{"formula": "BaRa5", "sg": "Cmmm, #65", "case": "wavelength: 633, thickness: 10", "xc": "r2SCAN", "C* value in CIELAB colour space": 8, "solar absorptance αs (flat surface) [%]": 41, "light transmittance τv of a layer of thickness 10 nm under daylight illumination [%]": 41, "bandwidth of hyperbolic dispersion [eV]": 0.00, "reflectance contrast between polarisations at 633 nm [points]": 0}
{"formula": "CsBrCl4", "sg": "P-1", "xc": "r2SCAN", "density ρ [g/cc]": 2.95, "ΔE vs. competing phases [meV atom⁻¹]": 7, "cohesive energy per atom [eV per atom]": 2.08}
{"formula": "YLa3Sb2", "sg": "P-4m2, #115", "xc": "PBEsol", "density ρ [g/cc]": 6.69, "total DOS at the Fermi energy [per eV per atom]": 1.01}
{"formula": "Sr2GaGeP", "sg": "P21/m", "xc": "r2SCAN+rVV10", "density ρ [g/cc]": 4.13, "ΔE vs. competing phases [meV atom⁻¹]": 47, "cohesive energy per atom [eV per atom]": 3.78}